Simulation summary

compound & space group & method & mixing enthalpy with respect to C2/m Pb3S2I2 and C2/m Sn3S2I2 [meV atom⁻¹] \\
\hline
monoclinic SnPb2S2I2 & C2/m, no. 12 & RPA@r2SCAN & 9.917 \\